## wurtzite GaN [P63mc], Ca on Ga's site, charge +1, spin 1, about Cs symmetry, nucleus: Ga with 4 N at 1.94 to 1.95 Å, 4.68 Å from the atom with the most spin, mean of 2 alike
HSE results
remark: the sign means little, as η is near 1
C_Q(⁶⁹Ga): 5.01 MHz
η_EFG: 0.95